Calculated properties

NbW2Ge2Si4 (Fmm2), -1.5% uniaxial strain along [010] | DFT-PBEsol | volume 14.1 Å³/atom
CaF2 (Fm-3m), +3% biaxial strain parallel to (110), zero out-of-plane strain | DFT (r2SCAN) | hole mass (harmonic mean over directions) 2.071 m_e | energy relative to the unstrained cell 14.33 meV/atom | mean in-plane stress, positive in tension 5.306 GPa